{"formula": "ordered ZnSnAs₀.₅P₁.₅", "sg": "C2", "case": "Al-for-Zn substitution (Al(Zn)), at the allowed chemical potentials that minimize its formation energy", "xc": "r2SCAN with HSE06 band edges", "formation energy for E_F in the middle of the band gap [eV]": 0.26}
{"formula": "GeS", "sg": "P21/m", "case": "Ga on Ge's site, in the growth that favours it most", "xc": "r2SCAN+rVV10 with HSE06 band edges", "remark": "The perfect crystal gains by a distortion that a defect or a carrier set off in another calculation, so it is probably unstable at 0 K, and these numbers are for the undistorted form", "formation energy for E_F in the middle of the band gap [eV]": 0.70}
{"formula": "Janus SnSeS", "sg": "P3m1", "case": "Ni on Sn's site, in the growth that favours it most", "xc": "r2SCAN+rVV10 with HSE06 band edges", "formation energy for E_F in the middle of the band gap [eV]": 0.80}
{"formula": "La₃CuGeS₇", "sg": "P6₃", "case": "La monovacancy (V(La)), at the allowed chemical potentials that minimize its formation energy", "xc": "r2SCAN with HSE06 band edges", "remark": "further charges may be stable", "formation energy for E_F in the middle of the band gap [eV]": 1.45}
{"formula": "Cu2CdGeTe3S", "sg": "Cm", "case": "Co on Cu's site, in the growth that favours it most", "xc": "r2SCAN+rVV10 with HSE06 band edges", "remark": "further charges may be stable", "formation energy for E_F in the middle of the band gap [eV]": 0.77}
{"formula": "ordered Mg₀.₇₅Hg₀.₂₅S", "sg": "P4̄3m", "case": "Li-for-Hg substitution (Li(Hg)), at the allowed chemical potentials that minimize its formation energy", "xc": "r2SCAN with HSE06 band edges", "formation energy for E_F in the middle of the band gap [eV]": 0.51}
{"formula": "chalcopyrite cadmium tin diarsenide", "sg": "I4̄2d", "case": "Sb-for-Sn substitution (Sb(Sn)), at the allowed chemical potentials that minimize its formation energy", "xc": "r2SCAN+rVV10 with HSE06 band edges", "formation energy for E_F in the middle of the band gap [eV]": 0.33}
{"formula": "Mg₂ZnSeS₂", "sg": "Cmc2₁", "case": "Ho-for-Zn substitution (Ho(Zn)), at the allowed chemical potentials that minimize its formation energy", "xc": "r2SCAN with HSE06 band edges", "remark": "further charges may be stable", "formation energy for E_F in the middle of the band gap [eV]": 0.66}